Simulation summary

RhTi2(110) slab (space group I4/mmm), 10.7-Å-thick slab by HSE06 (remark: doubtful: it includes the strain energy of another functional's geometry) => specific surface energy 2.36 J/m²